Simulation summary

CH₃CNHCH₃_ads on rhodium (111) was studied in rev-vdW-DF2, where its nearest-neighbour C_ads–Rh_surf distance equals 2.05 Å, its nearest-neighbour N_ads–Rh_surf distance equals 2.11 Å, its C–C bond distance in the adsorbate equals 1.51 Å and its intra-adsorbate C–N bond length equals 1.48 Å.